First-principles data

DFT-r2SCAN predicts that an O atom (bonded to 1 In, 2 Ga and 1 Zn; 3.34 Å from the defect) at an O vacancy with one H 2.7 Å away (charge -1; as H on metal; the missing O was bonded to 1 In, 1 Ga and 1 Zn; the metals nearest to the vacant site are In at 1.3 Å, Ga at 1.6 Å, Zn at 2.7 Å, In at 3.1 Å and Ga at 3.4 Å) in non-crystalline InGaZnO4 formed by cooling at 270 kelvin per picosecond (remark: such values missed their lab check; a learned potential made the glass; metals trap two of the electrons, and in HSE06 such forms are almost never as stable as charge +1) has a ¹⁷O quadrupolar coupling constant C_Q of -1.58 MHz and a quadrupolar asymmetry parameter η_Q of 0.69.

DFT-r2SCAN gives an O atom (bonded to 2 In and 1 Zn; to 2 In, 1 Ga and 1 Zn without the defect; 2.61 Å from the defect) at an O vacancy with one H 3.4 Å away (charge -1; as H on metal; the missing O was bonded to 2 In, 1 Ga and 1 Zn; the metals nearest to the vacant site are In at 1.5 Å, In at 1.8 Å, In at 2.6 Å, In at 2.8 Å and Ga at 3.4 Å) in amorphous In-Ga-Zn oxide (In:Ga:Zn = 2:3:1) (remark: such values missed their lab check; a learned potential made the glass; metals trap two of the electrons, and in HSE06 such forms are almost never as stable as charge +1) a ¹⁷O quadrupolar coupling constant C_Q of 4.57 MHz and a quadrupolar asymmetry parameter η_Q of 0.19.